DFT results

Crystal & System & Method & Result \\
\hline
gaseous Cr(CO)4(NMe3) & name: tetracarbonyl(trimethylamine)chromium & ωB97X-D3(BJ) & Hirshfeld charge of the chromium atom 0.24 e; lowest Hirshfeld charge on any carbonyl ligand -0.16 e; highest Hirshfeld charge on any carbonyl ligand -0.10 e; Hirshfeld partial charge on NMe3 0.27 e \\
gaseous Cr(C6H6)(CO)3 & name: (benzene)tricarbonylchromium & ωB97X-D3(BJ) & Hirshfeld charge of the chromium atom 0.23 e; Hirshfeld charge on the benzene ligand 0.14 e; Hirshfeld charge q(CO) of each carbonyl ligand -0.12 e \\